Computed values

When grain-boundary diffusion of S along the Σ11 (332)[1-10] symmetric tilt boundary of fcc Cu is calculated with RPBE (remark: the same calculation in r2SCAN missed its lab check), the activation energy including any defect formation (along [1-10]) is 0.53 eV, the activation energy including any defect formation (along [11-3]) is 1.12 eV, the activation energy in the easiest direction minus the bulk's is -0.75 eV and the activation energy in the easiest direction minus the bulk's, plus the segregation energy is -1.33 eV.
When the cleavage by aqueous H3PO4 of the Sn–N bond in a Sn(OH)3-NHSn(OH)3 cluster modeling the oxidized surface of tin nitride (microsolvated by 3 extra waters, 1 mol/L etchant, metal binds the entering ligand first) is calculated with ωB97M-V/C-PCM//B3LYP-D4 (remark: this method missed its lab check; includes the metal's uptake of water; the metal may hold too few waters; forms with a further bridge, which can be much lower, were left out), the Gibbs energy of the reactant complex relative to the separated reactants (25 °C) is -112.3 kJ/mol, the Gibbs energy of the first transition state relative to the separated reactants (Sn-O forms and H transfer, 25 °C) is -100.7 kJ/mol, the Gibbs energy of the intermediate relative to the separated reactants (with the bond whole and a new group other than water on the metal, 25 °C) is -131.3 kJ/mol and the Gibbs energy of the product complex relative to the separated reactants (25 °C) is -156.6 kJ/mol.
When the removal of one surface atom as SiBr2(g) on Br/Si(111), coverage 11.7 Br nm⁻², adsorbed on the clean 2×2 adatom/rest-atom reconstruction (1.53 nm² supercell) is calculated with RPBE//r2SCAN+rVV10 (remark: not checked against measurements; a rebuilt layer, which a real surface needn't reach; an upper bound; this coverage is unstable against its neighbours, or a lower structure was missed), the removal energy (at the easiest site found, with any ligands taken from the surface) is 0.04 eV.
When an O atom (bonded to 2 In and 1 Ga; 3.10 Å from the defect) at an O vacancy holding two H (charge 0; as two H on metals; the missing O was bonded to 3 Ga; nearest metals Ga at 1.6 Å, Ga at 2.1 Å, Ga at 2.4 Å, In at 3.3 Å and Ga at 3.4 Å) in a-In-Ga-O (cation ratio In:Ga = 1:1) is calculated with r2SCAN meta-GGA (remark: such values missed their lab check; a learned potential made the glass; includes a lasting rearrangement of the glass), the quadrupole coupling C_Q of ¹⁷O is 5.15 MHz and the field-gradient asymmetry η is 0.70.
We ran rev-vdW-DF2 on COOH adsorbed on Ru(10-15) precovered with 2,4-dimethylpentadienyl at 1.2 per nm² (1.69 nm² cell, dmpd: 2,4-dimethylpentadienyl) and found that its net Bader charge on the adsorbate is -0.48 e, its work function change on adsorption is 0.19 eV and its highest harmonic wavenumber of the adsorbate is 3545 cm-1.
We ran rev-vdW-DF2 on Al(CH2CHCH2)I2* → AlI2* + CH2CHCH2* on Al-terminated Ni2Al3(10-11) (remark: the barrier may be too low, as DFT didn't follow the whole path) and found that its Al-C distance in the transition state (breaking bond) is 3.01 Å, its magnitude of the transition state's imaginary frequency (rigid slab) is 38 cm-1, its net Bader charge on the adsorbate in the transition state is -2.49 e and its zero-point correction to the forward barrier is -0.01 eV.
When an ordered monolayer of the phosphonic acid C7H9O3P (R-PO(OH)2 → RPO3H* + ½ H2, R = benzyl) on clean molybdenum (110) surface (4.09 molecules/nm², 2 per cell) is calculated with r2SCAN+rVV10 on rev-vdW-DF2 geometries (remark: this kind of calculation missed its lab check; such changes were mostly too negative), the change in work function on coating is -1.87 eV.
We ran PBEsol on HSE06 geometries on Zr replacing Hf adjacent to In replacing Hf in monoclinic HfO2 (charge +1, spin 1, about C1 symmetry, nucleus: O with 2 Hf at 2.07 to 2.11 Å and 1 O at 2.32 Å, 2.98 Å from the atom with the most spin) and found that its isotropic ¹⁷O hyperfine coupling a is -13.3 MHz, its axial ¹⁷O hyperfine coupling b (A∥ = a + 2b) is -36.2 MHz, its quadrupole coupling eQVzz/h of ¹⁷O is -8.15 MHz and its net spin on the atom (in its Voronoi cell) is 0.511 electrons.